First-principles data

We ran r²SCAN on V2AlC [P63/mmc] (MAX-phase structure, in shear on (0001) along [2-1-10], other stresses relaxed) and found that its initial shear modulus is 160 GPa.
When TiAl [P4/mmm] (L10 structure, in shear on (111) along [11-2], other stresses relaxed) is calculated with r²SCAN, the initial shear modulus is 58 GPa.
When CuPd [Pm-3m] (in shear on (110) along [1-11], other stresses relaxed) is calculated with r²SCAN, the initial shear modulus is 27.2 GPa.
We ran r²SCAN on TaSi2 [P6222] (C40 structure, in shear on (11-20) along [0001], other stresses relaxed) and found that its initial shear modulus is 151 GPa.
We ran r2SCAN+rVV10 on ZrS$_2$ [P-3m1] (1T, (0001)[-1100] shear deformation, relaxed-stress conditions for all other components) (remark: the indices depend on the axes' setting, which may be turned 180° about c from the usual one) and found that its initial shear modulus is 10 GPa.
When HfC [Fm-3m] (pure shear stress on the (001) plane in the [110] direction) is calculated with r²SCAN, the initial shear modulus is 188 GPa.